First-principles data

At the ωB97M-V/SMD//B3LYP-D4 level, the first transition state in the aqueous cleavage of the Si-O bond of Si(OH)3-OSn(OH)3 (a cluster model of a silicate of Sn) by acid hydrolysis with H3O⁺ (3 further explicit waters, etchant at 1 mol/L, associative path; at this point: Si-O forms) shows a Wiberg bond index of the Si–O bond to the leaving group of 0.55, a net atomic charge of the silicon centre from intrinsic atomic orbitals of 1.91 e, an IAO charge on the leaving O of -0.83 e and a Wiberg index for the partially formed Si-O bond of 0.22.
According to ωB97M-V/SMD//B3LYP-D4, the first transition state in the aqueous cleavage of the Si-O bond of Si(OSiH3)(OH)2-OSiH3 (a cluster model of SiO2) by HF with acetic acid (3 further explicit waters, etchant at 1 mol/L, its parts already together, associative path; at this point: Si-F forms) has a Wiberg bond index of the Si–O bond to the leaving group of 0.72, a net atomic charge of the silicon centre from intrinsic atomic orbitals of 1.91 e, an IAO charge on the leaving O of -1.01 e and a Wiberg index for the partially formed Si-F bond of 0.20.
At the ωB97M-V/SMD//B3LYP-D4 level, the second intermediate in Si–O bond cleavage of Si(OH)3-OSi(OH)3 (SiO2 cluster model) by HF in water (3 further explicit waters, etchant at 1 mol/L, associative path; at this point: adduct) shows a Wiberg bond index of the Si–O bond to the leaving group of 0.37, a net atomic charge of the silicon centre from intrinsic atomic orbitals of 1.93 e, an IAO charge on the leaving O of -0.87 e and a bond order (Wiberg) of the new Si–F linkage of 0.52.
According to ωB97M-V/SMD//B3LYP-D4, the first intermediate in the aqueous cleavage of the Si-O bond of SiF3-OSi(OH)3 (a cluster model of SiO2) by H3PO4 with H3O⁺ (3 further explicit waters, etchant at 1 mol/L, its parts already together, associative path; at this point: adduct) has a Wiberg bond index of the Si–O bond to the leaving group of 0.69, a net atomic charge of the silicon centre from intrinsic atomic orbitals of 2.04 e and an IAO charge on the leaving O of -1.02 e.
At the ωB97M-V/SMD//B3LYP-D4 level, the first transition state in the aqueous cleavage of the Si-O bond of Si(OSiH3)3-OSiH3 (a cluster model of SiO2) by acid hydrolysis with H3O⁺ (3 further explicit waters, etchant at 1 mol/L, associative path; at this point: Si-O forms) (remark: the vibrations don't confirm a saddle) shows a Wiberg bond index of the Si–O bond to the leaving group of 0.56, a net atomic charge of the silicon centre from intrinsic atomic orbitals of 1.88 e, an IAO charge on the leaving O of -0.97 e and a Wiberg index for the partially formed Si-O bond of 0.28.
At the ωB97M-V/SMD//B3LYP-D4 level, the third transition state in the aqueous cleavage of the Si-O bond of Si(OH)3-OAl(OH)3⁻ (a cluster model of a silicate of Al) by HF2⁻ (3 further explicit waters, etchant at 1 mol/L, associative path; at this point: Si-O breaks) (remark: continuum solvation is poor at so high a charge) shows a Wiberg bond index of the Si–O bond to the leaving group of 0.23, a net atomic charge of the silicon centre from intrinsic atomic orbitals of 1.93 e and an IAO charge on the leaving O of -0.93 e.
At the ωB97M-V/SMD//B3LYP-D4 level, the intermediate in the aqueous cleavage of the Si-O bond of Si(OH)-O at a corner of the cube Si8O12, whose other corners bear H (a cluster model of SiO2) by H3PO4 (3 further explicit waters, etchant at 1 mol/L, associative path; at this point: adduct) shows a Wiberg bond index of the Si–O bond to the leaving group of 0.58, a net atomic charge of the silicon centre from intrinsic atomic orbitals of 1.89 e and an IAO charge on the leaving O of -1.02 e.
At the ωB97M-V/SMD//B3LYP-D4 level, the third intermediate in the aqueous cleavage of the Si-O bond of SiF3-OSi(CH3)3 (a cluster model of a silylated oxide or low-k film) by acid hydrolysis with H3O⁺ (3 further explicit waters, etchant at 1 mol/L, associative path; at this point: adduct) (remark: a structure keeps a stray imaginary mode) shows a Wiberg bond index of the Si–O bond to the leaving group of 0.43, a net atomic charge of the silicon centre from intrinsic atomic orbitals of 2.04 e and an IAO charge on the leaving O of -0.82 e.
According to ωB97M-V/SMD//B3LYP-D4, the second intermediate in the aqueous cleavage of the Si-O bond of SiF3-OPO(OH)2 (a cluster model of phosphosilicate glass) by HF2⁻ (3 further explicit waters, etchant at 1 mol/L, associative path; at this point: adduct) has a Wiberg bond index of the Si–O bond to the leaving group of 0.62, a net atomic charge of the silicon centre from intrinsic atomic orbitals of 2.02 e and an IAO charge on the leaving O of -0.98 e.
According to ωB97M-V/SMD//B3LYP-D4, the second TS of F⁻-induced Si–O bond scission in aqueous Si(OSiH3)2(OCH3)-OSiH3 (a molecular model of SiO2) (3 further explicit waters, etchant at 1 mol/L, associative path; at this point: Si-O breaks) has a Wiberg bond index of the Si–O bond to the leaving group of 0.16, a net atomic charge of the silicon centre from intrinsic atomic orbitals of 1.95 e and an IAO charge on the leaving O of -1.03 e.
At the ωB97M-V/SMD//B3LYP-D4 level, the third transition state in the aqueous cleavage of the Si-O bond of SiF3-OSiH3 (a cluster model of SiO2) by H3PO4 (3 further explicit waters, etchant at 1 mol/L, associative path; at this point: H transfer) shows a Wiberg bond index of the Si–O bond to the leaving group of 0.47, a net atomic charge of the silicon centre from intrinsic atomic orbitals of 1.96 e and an IAO charge on the leaving O of -0.90 e.
According to ωB97M-V/SMD//B3LYP-D4, TS3 for Si–O cleavage by H2SO4 in the SiO2 cluster model Si(OH)F2-OSiH3 in aqueous solution (3 further explicit waters, etchant at 1 mol/L, its parts already together, associative path; at this point: Si-O breaks) has a Wiberg bond index of the Si–O bond to the leaving group of 0.20, a net atomic charge of the silicon centre from intrinsic atomic orbitals of 2.02 e and an IAO charge on the leaving O of -0.86 e.
According to ωB97M-V/SMD//B3LYP-D4, the second intermediate in the aqueous cleavage of the Si-O bond of Si(CH3)(OH)2-OSiH3 (a cluster model of a low-k organosilicate) by HF with H3PO4 (3 further explicit waters, etchant at 1 mol/L, its parts already together, associative path; at this point: adduct) has a Wiberg bond index of the Si–O bond to the leaving group of 0.31, a net atomic charge of the silicon centre from intrinsic atomic orbitals of 1.84 e, an IAO charge on the leaving O of -0.84 e and a bond order (Wiberg) of the new Si–F linkage of 0.53.
At the ωB97M-V/SMD//B3LYP-D4 level, the third TS in the Si-O bond-breaking reaction between HF2⁻(aq) and the SiO2 model cluster Si(OSiH3)2(OH)-OH (3 further explicit waters, etchant at 1 mol/L, associative path; at this point: Si-O breaks) shows a Wiberg bond index of the Si–O bond to the leaving group of 0.25, a net atomic charge of the silicon centre from intrinsic atomic orbitals of 1.93 e and an IAO charge on the leaving O of -0.73 e.
At the ωB97M-V/SMD//B3LYP-D4 level, the first intermediate in the aqueous cleavage of the Si-O bond of SiF3-OSiH3 (a cluster model of SiO2) by HF (3 further explicit waters, etchant at 1 mol/L, associative path; at this point: adduct) shows a Wiberg bond index of the Si–O bond to the leaving group of 0.67, a net atomic charge of the silicon centre from intrinsic atomic orbitals of 2.05 e and an IAO charge on the leaving O of -1.01 e.
At the ωB97M-V/SMD//B3LYP-D4 level, the second transition state in the aqueous cleavage of the Si-O bond of Si(OH)3-OSi(OH)3 (a cluster model of SiO2) by acid hydrolysis with H3O⁺ (4 further explicit waters, etchant at 1 mol/L, associative path; at this point: H transfer) shows a Wiberg bond index of the Si–O bond to the leaving group of 0.44, a net atomic charge of the silicon centre from intrinsic atomic orbitals of 1.89 e and an IAO charge on the leaving O of -0.90 e.
According to ωB97M-V/SMD//B3LYP-D4, the first transition state in the aqueous cleavage of the Si-O bond of Si(OH)3-OGe(OH)3 (a cluster model of SiGe's oxide) by OH⁻ (3 further explicit waters, etchant at 1 mol/L, associative path; at this point: Si-O forms and H transfer) has a Wiberg bond index of the Si–O bond to the leaving group of 0.71, a net atomic charge of the silicon centre from intrinsic atomic orbitals of 1.87 e, an IAO charge on the leaving O of -1.00 e and a Wiberg index for the partially formed Si-O bond of 0.37.
At the ωB97M-V/SMD//B3LYP-D4 level, the intermediate in the aqueous cleavage of the Si-O bond of Si(OSiH3)2(OH)-OSiH3 (a cluster model of SiO2) by OH⁻ with N(CH3)4⁺ (3 further explicit waters, etchant at 1 mol/L, its parts already together, associative path; at this point: adduct) shows a Wiberg bond index of the Si–O bond to the leaving group of 0.65, a net atomic charge of the silicon centre from intrinsic atomic orbitals of 1.84 e and an IAO charge on the leaving O of -1.00 e.
According to ωB97M-V/SMD//B3LYP-D4, aqueous Si((CH2)3NH2)(OH)2-OSiH3 (reactant, before attack at the bond written as a dash) has a Wiberg bond index of the Si–O bond to the leaving group of 0.70, a net atomic charge of the silicon centre from intrinsic atomic orbitals of 1.84 e, an IAO charge on the leaving O of -1.02 e, an energy of the highest occupied molecular orbital of -9.745 eV and a LUMO level (possibly a diffuse orbital) of 0.860 eV.
At the ωB97M-V/SMD//B3LYP-D4 level, the intermediate in the aqueous cleavage of the Si-O bond of Si(CH2Cl)(OH)2-OSiH3 (a cluster model of a low-k film or a silane's monolayer) by H3PO4 (3 further explicit waters, etchant at 1 mol/L, associative path; at this point: adduct) shows a Wiberg bond index of the Si–O bond to the leaving group of 0.69, a net atomic charge of the silicon centre from intrinsic atomic orbitals of 1.78 e and an IAO charge on the leaving O of -1.02 e.
At the ωB97M-V/SMD//B3LYP-D4 level, the first transition state in the aqueous cleavage of the Si-O bond of SiH-O at a corner of the cage Si4O6, whose other corners bear H (a cluster model of hydrogen silsesquioxane) by water (helped by H3PO4) (3 further explicit waters, etchant at 1 mol/L, associative path; at this point: Si-O forms) shows a Wiberg bond index of the Si–O bond to the leaving group of 0.66, a net atomic charge of the silicon centre from intrinsic atomic orbitals of 1.59 e, an IAO charge on the leaving O of -1.00 e and a Wiberg index for the partially formed Si-O bond of 0.22.
At the ωB97M-V/SMD//B3LYP-D4 level, transition state 1 of the Si(OH)3-OSi(OH)3 + HF2⁻ reaction in water (Si–O scission, cluster model of SiO2) (1 further explicit water, etchant at 1 mol/L, associative path; at this point: Si-F forms) shows a Wiberg bond index of the Si–O bond to the leaving group of 0.64, a net atomic charge of the silicon centre from intrinsic atomic orbitals of 1.92 e, an IAO charge on the leaving O of -1.04 e and a Wiberg index for the partially formed Si-F bond of 0.22.
According to ωB97M-V/SMD//B3LYP-D4, the second intermediate in Si–O bond cleavage of SiF3-OSi(OH)3 (SiO2 cluster model) by H3PO4 in water (3 further explicit waters, etchant at 1 mol/L, associative path; at this point: adduct) has a Wiberg bond index of the Si–O bond to the leaving group of 0.57, a net atomic charge of the silicon centre from intrinsic atomic orbitals of 1.96 e and an IAO charge on the leaving O of -1.03 e.
At the ωB97M-V/SMD//B3LYP-D4 level, the third transition state in the aqueous cleavage of the Si-O bond of SiF3-OSi(OH)3 (a cluster model of SiO2) by HO2⁻ (keeping its O-O bond) (3 further explicit waters, etchant at 1 mol/L, associative path; at this point: Si-O forms) shows a Wiberg bond index of the Si–O bond to the leaving group of 0.65, a net atomic charge of the silicon centre from intrinsic atomic orbitals of 1.99 e, an IAO charge on the leaving O of -1.02 e and a Wiberg index for the partially formed Si-O bond of 0.06.
According to ωB97M-V/SMD//B3LYP-D4, the third transition state in the aqueous cleavage of the Si-O bond of Si(OH)3-OAl(OH)3⁻ (a cluster model of a silicate of Al) by water (helped by H3PO4) (3 further explicit waters, etchant at 1 mol/L, associative path; at this point: Si-O breaks) has a Wiberg bond index of the Si–O bond to the leaving group of 0.23, a net atomic charge of the silicon centre from intrinsic atomic orbitals of 1.90 e and an IAO charge on the leaving O of -0.91 e.
At the ωB97M-V/SMD//B3LYP-D4 level, the first transition state in the aqueous cleavage of the Si-O bond of Si(OH)3-OHf(OH)3 (a cluster model of a silicate of Hf) by water (helped by H3PO4) (3 further explicit waters, etchant at 1 mol/L, associative path; at this point: Si-O forms and H transfer) shows a Wiberg bond index of the Si–O bond to the leaving group of 0.68, a net atomic charge of the silicon centre from intrinsic atomic orbitals of 1.86 e, an IAO charge on the leaving O of -0.94 e and a Wiberg index for the partially formed Si-O bond of 0.46.
At the ωB97M-V/SMD//B3LYP-D4 level, the second transition state in the aqueous cleavage of the Si-O bond of Si(OH)F2-OSiH3 (a cluster model of SiO2) by acetic acid (3 further explicit waters, etchant at 1 mol/L, associative path; at this point: Si-O breaks and 2 H transfers) shows a Wiberg bond index of the Si–O bond to the leaving group of 0.21, a net atomic charge of the silicon centre from intrinsic atomic orbitals of 2.02 e and an IAO charge on the leaving O of -0.88 e.
At the ωB97M-V/SMD//B3LYP-D4 level, the fourth transition state in the aqueous cleavage of the Si-O bond of Si(OH)3-OAl(OH)3⁻ (a cluster model of a silicate of Al) by HF with H3O⁺ (3 further explicit waters, etchant at 1 mol/L, its parts already together, associative path; at this point: H transfer) shows a Wiberg bond index of the Si–O bond to the leaving group of 0.44, a net atomic charge of the silicon centre from intrinsic atomic orbitals of 1.93 e and an IAO charge on the leaving O of -0.88 e.
According to ωB97M-V/SMD//B3LYP-D4, the first transition state in the aqueous cleavage of the Si-O bond of Si(CH2SiH3)(OH)2-OSiH3 (a cluster model of a low-k film or a silane's monolayer) by HF with H3O⁺ (3 further explicit waters, etchant at 1 mol/L, its parts already together, associative path; at this point: Si-F forms and 3 H transfers) has a Wiberg bond index of the Si–O bond to the leaving group of 0.74, a net atomic charge of the silicon centre from intrinsic atomic orbitals of 1.81 e, an IAO charge on the leaving O of -1.01 e and a Wiberg index for the partially formed Si-F bond of 0.21.
At the ωB97M-V/SMD//B3LYP-D4 level, the intermediate in the aqueous cleavage of the Si-O bond of Si((CH2)3NH2)(OH)2-OSiH3 (a cluster model of a low-k film or a silane's monolayer) by HF (3 further explicit waters, etchant at 1 mol/L, associative path; at this point: adduct) shows a Wiberg bond index of the Si–O bond to the leaving group of 0.48, a net atomic charge of the silicon centre from intrinsic atomic orbitals of 1.80 e, an IAO charge on the leaving O of -1.03 e and a bond order (Wiberg) of the new Si–F linkage of 0.46.
According to ωB97M-V/SMD//B3LYP-D4, the first transition state in the aqueous cleavage of the Si-O bond of Si(NHSiH3)(OSiH3)(OH)-OSiH3 (a cluster model of silicon oxynitride) by HF with H3O⁺ (3 further explicit waters, etchant at 1 mol/L, its parts already together, associative path; at this point: Si-F forms and H transfer) has a Wiberg bond index of the Si–O bond to the leaving group of 0.76, a net atomic charge of the silicon centre from intrinsic atomic orbitals of 1.91 e, an IAO charge on the leaving O of -1.00 e and a Wiberg index for the partially formed Si-F bond of 0.12.
At the ωB97M-V/SMD//B3LYP-D4 level, the third transition state in the aqueous cleavage of the Si-O bond of Si(CH=CH2)(OH)2-OSiH3 (a cluster model of a low-k film or a silane's monolayer) by HF with H3O⁺ (3 further explicit waters, etchant at 1 mol/L, its parts already together, associative path; at this point: Si-O breaks) shows a Wiberg bond index of the Si–O bond to the leaving group of 0.16, a net atomic charge of the silicon centre from intrinsic atomic orbitals of 1.85 e and an IAO charge on the leaving O of -0.87 e.